First-principles data

We ran DFT (LDA) on a (100)-oriented surface of ordered SrZr0.5Ti0.5O3 (space group I4/m, tetragonal) (t_film = 5.6 Å) and found that its specific surface energy is 1.2 J/m^2. We ran optB88-vdW on a (110)-oriented surface of intermetallic AgNiAl (space group I4mm, tetragonal) (t_film = 8.5 Å) (remark: doubtful: it includes the strain energy of another functional's geometry) and found that its specific surface energy is 1.4 J/m^2. We ran DFT-PBE on the (010) surface of In3Ga2As5 (space group Cm) (6.4 Å film) and found that its specific surface energy is 0.5 J/m^2. We ran MACE-MPA-0 (machine-learned potential) on a (010)-oriented surface of baddeleyite-type NOTa (t_film = 10.1 Å) and found that its specific surface energy is 2.5 J/m^2.